formula; case; functional; remark; result
threefold-coordinated Si atom (O_3≡Si•) near the interface of SiO2 on Si(110) (model 2); in the amorphous SiO2, 3.5 Å away from interface 1; hybrid DFT (HSE06); one site in one model; "net spin moment (charge state -1) 0.00 μB; length of the Si atom's shortest bond, to O (charge state -1) 1.735 Å; intrinsic atomic orbital (IAO) charge of the Si atom (charge state -1) 0.83 e"
oxygen vacancy with incorporated fluorine near the interface between amorphous HfO2 and the amorphous In3GaZn2O8 beneath it; in the amorphous In3GaZn2O8, 0.5 Å away from interface 2; hybrid DFT (HSE06); one site in one model; "net spin moment (charge state +1) 0.00 μB; length of the F atom's shortest bond, to Zn (charge state +1) 2.097 Å; intrinsic atomic orbital (IAO) charge of the F atom (charge state +1) -0.58 e"
oxygen vacancy with incorporated nitrogen near the interface between amorphous Al2O3 and the amorphous InGa3Zn2O8 beneath it; in the amorphous Al2O3, 0.7 Å away from interface 1; hybrid DFT (HSE06); one site in one model; "net spin moment (charge state -1) 0.00 μB; length of the N atom's shortest bond, to Al (charge state -1) 1.81 Å; intrinsic atomic orbital (IAO) charge of the N atom (charge state -1) -1.13 e"
V_O defect in the interface region of a-HfO2 on a-InGaZnO4; 3.1 Å from interface 1 in a-HfO2, coordinated by 3 Hf; hybrid DFT (HSE06); one site in one model; "net spin moment (charge state +2) 0.00 μB; shortest distance across the vacancy, Hf-Hf (charge state +2) 3.77 Å"
model 2 of the a-SiO2/a-InGaZnO4 interface with a nearby O vacancy and added S; in the amorphous InGaZnO4, 1.3 Å away from interface 2; hybrid DFT (HSE06); one site in one model; "net spin moment (charge state 0) 0.00 μB; length of the S atom's shortest bond, to Zn (charge state 0) 2.264 Å; intrinsic atomic orbital (IAO) charge of the S atom (charge state 0) -0.50 e"
one He atom on free-standing graphene with a single C vacancy; in its physisorption well; HSE06-D3(BJ) on r2SCAN+rVV10 geometries; -; net spin moment 2 μB
oxygen vacancy with incorporated nitrogen near the interface between amorphous Al2O3 and the amorphous InGaZnO4 beneath it; in the amorphous InGaZnO4, 2.5 Å away from interface 2; hybrid DFT (HSE06); one site in one model; "net spin moment (charge state +1) 0.00 μB; length of the N atom's shortest bond, to O (charge state +1) 1.44 Å; intrinsic atomic orbital (IAO) charge of the N atom (charge state +1) -0.52 e"
N on S's site in free-standing monolayer 2H-WS2; -; hybrid DFT (HSE06); such sites, shapes and spins missed their lab check; "net spin moment (charge -1) 0.0 μB; distance from the N atom to its nearest neighbour, W (charge -1) 2.01 Å; Bader charge of the N atom (charge -1) -1.31 e"